Simulation summary

Formula  Symmetry  Method  Result
Ti7V2PbSnC8  P3m1, #156  r²SCAN  density 6.32 g/cm³; energy above competing phases 80 meV/atom; cohesive energy 6.49 eV/atom; states at Fermi level 0.28 per eV per atom
La2MgSiN4  P21/m  r²SCAN+rVV10  density 5.85 g/cm³; energy above competing phases -12 meV/atom; cohesive energy 5.80 eV/atom
L12 Pd3Au  -  r²SCAN  density 13.76 g/cm³; energy above competing phases 0 meV/atom; cohesive energy 3.99 eV/atom; states at Fermi level 1.03 per eV per atom
Sc2Hf3N6  C2/m, #12  r²SCAN  density 8.54 g/cm³; energy above competing phases 54 meV/atom; cohesive energy 7.02 eV/atom